DFT results

a regular Si-O bond near the interface of SiO2 on the polar faces of Al0.25Ga0.75N, 1.6 Å into the amorphous SiO2 from interface 1, the metal face, (0001), of Al0.25Ga0.75N against SiO2, total charge 0, reaction: Si-O + HF → Si-F + H-O by hybrid DFT (HSE06) (remark: one path at one site in one model; may include a change elsewhere in the stack; not checked against measurements) => IS energy referenced to the separated reactants, neutral site and gas-phase HF -0.47 eV, relative energy of the transition state (zero: separated neutral site and HF gas molecule) 1.12 eV, final-state energy relative to the isolated neutral site and gas-phase HF -1.69 eV